Simulation summary

Crystal, Space group, Theory, Remark, Largest atomic spin magnetic moment [μB]
AgMn2GaSe4, I-42m, PBE0, not the ground state, 4.577
Ba2RuAlO6, Fm-3m, v2-sregTM, not the ground state, 1.829